{"formula": "Au", "sg": "Fm-3m", "case": "Ti on Au's site", "xc": "RPBE", "remark": "it's magnetic in only some functionals", "m_loc(Ti defect), sign relative to the total moment of the cell [μB]": 0.00}
{"formula": "Al3Sc (scandium trialuminide)", "sg": "Pm-3m", "case": "Ti_Al", "xc": "RPBE", "remark": "it's magnetic in only some functionals", "m_loc(Ti defect), sign relative to the total moment of the cell [μB]": 0.97}
{"formula": "RhAl", "sg": "Pm-3m", "case": "Ti on Rh's site", "xc": "PBEsol", "remark": "it's magnetic in only some functionals", "m_loc(Ti defect), sign relative to the total moment of the cell [μB]": 0.82}
{"formula": "Al2Ti", "sg": "Cmmm", "case": "Ti_Al, 2b Al sublattice, a axis shorter than b axis", "xc": "PBEsol", "remark": "it's magnetic in only some functionals", "m_loc(Ti defect), sign relative to the total moment of the cell [μB]": 0.00}